Simulation summary

DFT-r2SCAN gives the Mössbauer signal from 155Gd nuclei in GdCo2CmO6 (Pmc2_1, #26) a Gd isomer shift relative to the SmPd3 source of 0.55 mm/s, a Gd quadrupole interaction eQV_zz of -5.63 mm/s, a principal component of the electric field gradient at the gadolinium site of -12.8 ×10²¹ V/m² and an EFG asymmetry parameter η at the Gd site of 0.29. r2SCAN+rVV10 gives the Mössbauer signal from 155Gd nuclei in Cs2LaGdS4 (P-3m1, #164) a Gd isomer shift relative to the SmPd3 source of 0.53 mm/s, a Gd quadrupole interaction eQV_zz of 3.45 mm/s, a principal component of the electric field gradient at the gadolinium site of 7.84 ×10²¹ V/m² and an EFG asymmetry parameter η at the Gd site of 0.00.